Formula; Space group; Method; Electrical resistivity at 300 K [micro-ohm cm]
C14 YMg2; -; r²SCAN; 40
Ni7Cu2Be3Si2; R-3m; GGA-PBEsol; 17
TiP-type HfAs; P6_3/mmc; r²SCAN; 37
LiBaSn2; Cmcm; GGA-PBEsol; 78